polar orthorhombic (Pca21) Hf0.5Zr0.5O2 with Ge on 6.25% of the cation sites and Ti on 6.25% of the cation sites, stress-free, one quasi-random Hf14Zr14Ge2Ti2O64 cell by r²SCAN (remark: not checked against measurements; uncertain, as one strain is very soft) => Hill bulk modulus 117 GPa, Hill shear modulus 69 GPa
the reaction Mo((CH3)3CN)2Cl2* → Mo(CH3C(CH2)(CH3)N)((CH3)3CN)Cl2* + H* on Mo(110) precovered with 6.8 N per nm², 1.75 nm² cell by harmonic transition-state theory on rev-vdW-DF2 (remark: this method missed its lab check on clean surfaces' barriers; the surface itself rearranges; the layer rearranges into a higher form than its reference, and a lower one may exist) => log10 of the backward rate constant in s⁻¹ (300 °C, per site at unit coverages) 0.8, log10 of the reaction probability per collision from the gas (300 °C, if the layer doesn't block it) 0.0
reaction 7/12 TaSi2(s) + SiH3N(CH3)2(g) → 1/4 Si3N4(s) + 17/12 SiC(s) + 7/12 TaC(s) + 9/2 H2(g) by r2SCAN+rVV10//rev-vdW-DF2 (remark: not checked against measurements) => electronic reaction energy -1.95 eV, reaction free energy with each gas at 1 bar (200 °C) -4.24 eV, reaction free energy with each gas at 1 bar (300 °C) -4.56 eV, reaction free energy with each gas at 1 bar (400 °C) -4.90 eV
4H-SiC(0001) that is otherwise covered with H, reaction H(g) + F* → HF(g) (abstraction by a radical) at a surface Si atom, a neighbouring Si bears H, 0.98 nm² cell by HSE06-D3(BJ)//r2SCAN+rVV10 with a ωB97M-V cluster correction (remark: not checked against measurements) => adsorption energy before reaction (negative if bound) 0.00 eV, reaction energy (from the separated reactants to the separated products) 0.83 eV, reaction energy (from the separated reactants to the adsorbed products, before desorption) 0.72 eV, desorption energy of the gaseous product 0.10 eV
gas-phase reaction Pt(CH3)2(CO)2 → Pt(CH3)(CO)2 + CH3 by a collision-limit estimate on ωB97M-V//PBE0-D3(BJ) with Lindemann falloff (remark: not checked against measurements) => log10 of an upper bound on the rate constant in s⁻¹ (300 °C, in 100 Pa of N2) -6.6
WSi2 (I4/mmm), 1/2[1-11](110) slip, between atomic planes 2.27 Å apart by LDA on r2SCAN geometries (remark: not checked against measurements) => unstable stacking fault energy (relaxed only along the normal) 2430 mJ/m²
nitrided 4H-SiC/SiO2 stack with (0001) and (000-1) interfaces, Si atom (bonded to 3 O at 1.61 to 1.64 Å and 1 Si at 2.57 Å; 1.3 Å from the defect's centre; 4.6 Å into the amorphous SiO2 from the interface at the Si face (0001) of 4H-SiC) at an O vacancy (charge 0; 4.6 Å into the amorphous SiO2 from the interface at the Si face (0001) of 4H-SiC) in a stack by r2SCAN ΔSCF on HSE06 geometries (remark: atoms' shifts narrowly missed their lab check; one small model of the interface; the frozen core made Si's shifts 12% too large in test molecules) => core-level Si 2p binding-energy shift (relative to the same atom without the defect) -0.72 eV
Sr-doped tetragonal HfO2 (P42/nmc, 6.25% cation substitution, 3.12% of O sites vacant for charge compensation) with dopants sequentially filling adjacent cation planes perpendicular to the b axis of the polar phase, stress-free, Hf30Sr2O62 cell by HSE (remark: the same calculation in r2SCAN+rVV10 missed its lab check; the tetragonal cell is distorted, and is tetragonal only on average) => mean static permittivity (at fixed strain) 29.1, lowest principal static permittivity (at fixed strain) 24.1, middle principal static permittivity (at fixed strain) 25.7, highest principal static permittivity (at fixed strain) 37.6
Al self-diffusion along the Σ7 (321)[-111] symmetric tilt grain boundary in fcc Al by RPBE (remark: the same calculation in r2SCAN missed its lab check) => migration barrier of the Al vacancy (along [-111]) 0.34 eV, migration barrier of the Al vacancy (along [1-45]) 0.34 eV, migration barrier of the Al self-interstitial (along [-111]) 0.56 eV, migration barrier of the Al self-interstitial (along [1-45]) 0.56 eV
reaction Al(N(CH3)2)3(g) + SiH4(g) → Al(N(CH3)2)2(SiH3)(g) + HN(CH3)2(g) by ωB97X-D3(BJ) => activation entropy at 298 K and 1 bar (from separated reactants, singlet path) -124.0 J/(mol K), zero-point contribution to the activation enthalpy (from separated reactants, singlet path) -1.3 kJ/mol
surface reaction MoO(NH3)(ads) → MoO(ads) + NH3(ads) on Mo/N-terminated β-Mo2N(001) by RPBE//rev-vdW-DF2 => activation barrier from the adsorbed reactant 1.18 eV
gaseous LaCl2I⁺, doublet, cation of: dichloroiodolanthanum by ωB97X-D3(BJ) => shortest La-Cl distance (center to ligand) 2.500 Å, longest La-Cl distance (center to ligand) 2.590 Å, La-I distance 3.019 Å, Cl-La-Cl angle 111 degrees, smallest Cl-La-I angle 64 degrees, largest Cl-La-I angle 107 degrees